First-principles data

r2SCAN meta-GGA gives wurtzite-stannite Cu2HgGeS4 (space group No. 31) a bandgap (r2SCAN, SOC not included) of 0.36 eV. Measurements on it find a band gap of 1.6 eV (high-temperature orthorhombic).
r2SCAN meta-GGA predicts that KNi2P2 (space group No. 12) has an average Bader charge of K of 0.80 e, an average Bader charge of Ni of 0.09 e and an average Bader charge of P of -0.49 e.
r2SCAN meta-GGA gives Mg2RhPt (space group No. 123) an ε2^inter(3 eV) of 8.0 and an ε2^inter(5 eV) of 5.3.
r2SCAN + SOC gives RbZn2P3O10 (space group No. 15) a magnitude of the valence-band spin splitting of 0.00 meV, a valence-band spin-splitting constant of 0.00 eV Å, a spin splitting of the conduction band of 0.00 meV and a spin-splitting parameter α of the conduction band of 0.00 eV Å.
r2SCAN meta-GGA gives CuMgF5 (space group No. 14) a volume of 11.4 Å³ per atom.
r2SCAN+U+rVV10 gives RbYFeBr6 (space group No. 5) a volume of 35.2 Å³ per atom.
r2SCAN+rVV10 predicts that SrHf4Se8 (space group No. 166) has an absorption cross section per unit volume of a small sphere in water from 400 to 700 nm of 12 μm²/μm³ and an absorption cross section per unit volume of a small sphere in water from 700 to 1350 nm of 12 μm²/μm³.
r2SCAN+rVV10 predicts that Sr7Bi3N2 (space group No. 65) has a n(Bi 6s) per atom summed over filled states of 1.8, an occupied Bi 6s band center relative to the Fermi level of -9.90 eV, a n(Bi 6p) per atom summed over filled states of 4.7, an occupied Bi 6p band center relative to the Fermi level of -1.34 eV, a n(N 2p) per atom summed over filled states of 4.8 and an occupied N 2p band center relative to the Fermi level of -1.09 eV.
r2SCAN+U gives quadruple perovskite Cu3CdFe4O12 a Bader volume averaged over Cu sites of 8.8 Å³, a Bader volume averaged over Cd sites of 13.2 Å³, a Bader volume averaged over Fe sites of 7.1 Å³ and a Bader volume averaged over O sites of 10.8 Å³.
r2SCAN meta-GGA predicts that La4As2O4S5 (space group No. 1) has an elastic stiffness C45 of 6.6 GPa, an elastic stiffness C46 of -4.4 GPa and an elastic stiffness C56 of 3.2 GPa.
r2SCAN+rVV10 predicts that Tl2Hg3S4 (space group No. 15) has a DOS-weighted average of E − E_VBM over occupied S 3p states of -2.13 eV.
r2SCAN meta-GGA gives Mg14AgSn (space group No. 123) a Fermi-level DOS projected onto Ag 4d orbitals (per eV per Ag atom) of 0.032, a Fermi-level DOS projected onto Sn 5s orbitals (per eV per Sn atom) of 0.030 and a Fermi-level DOS projected onto Sn 5p orbitals (per eV per Sn atom) of 0.51.